Simulation summary

ZrV5N6 (P-3m1) was studied in DFT (r2SCAN), where its mean atomic volume equals 9.2 Å^3/atom. Within HSEsol, Pd₃Se₂ (R32) is found to have a mean atomic volume of 18.1 Å^3/atom.